substitutional Sn on an Ga site with added H near the amorphous Al2O3/amorphous InGaZnO4 interface (depth in a-InGaZnO4 = 6.9 Å, relative to interface 1) was studied in hybrid DFT (HSE06) (remark: one site in one model; includes a wider rearrangement of the stack; not checked against measurements), where its binding energy (positive if bound) relative to interstitial H 4.7 Å into the amorphous InGaZnO4 (Fermi level at the VBM of amorphous InGaZnO4) equals 0.06 eV, its binding energy (positive if bound) relative to interstitial H 4.7 Å into the amorphous InGaZnO4 (Fermi level at mid-gap of amorphous InGaZnO4) equals 0.06 eV and its binding energy (positive if bound) relative to interstitial H 4.7 Å into the amorphous InGaZnO4 (Fermi level at the CBM of amorphous InGaZnO4) equals 0.06 eV.